Simulation summary

r²SCAN+U gives Ba<sub>2</sub>O<sub>9</sub>V<sub>3</sub> (space group P2<sub>1</sub>, No. 4) an E<sub>f</sub>(V_O) at the surface of 3.72 eV.

DFT (r2SCAN) gives LSO (Lu<sub>2</sub>O<sub>5</sub>Si) an E<sub>f</sub>(V_O) at the surface of 5.91 eV.

DFT (r2SCAN) gives orthorhombic MnO<sub>3</sub>Y (element: O, face: (1 2 1)) an E<sub>f</sub>(V_O) at the surface of 3.02 eV.

r²SCAN+U predicts that MgO<sub>10</sub>V<sub>4</sub> (space group P-1, No. 2) (element: O) has an E<sub>f</sub>(V_O) at the surface of 3.23 eV.

DFT (r2SCAN) predicts that CaO<sub>6</sub>V<sub>2</sub> (space group C2/m, No. 12) has an E<sub>f</sub>(V_O) at the surface of 3.51 eV.

r²SCAN+U predicts that CaFe<sub>2</sub>O<sub>8</sub>P<sub>2</sub> (space group P2<sub>1</sub>/c, No. 14) has an E<sub>f</sub>(V_O) at the surface of 4.53 eV.

DFT (r2SCAN) predicts that ilmenite-type GeO<sub>3</sub>Zn (space group R-3, No. 148) (element: O, face: (0 1 2)) has an E<sub>f</sub>(V_O) at the surface of 2.97 eV.

r²SCAN+U gives K3V3O8 (space group P-3m1) an E<sub>f</sub>(V_O) at the surface of 4.46 eV.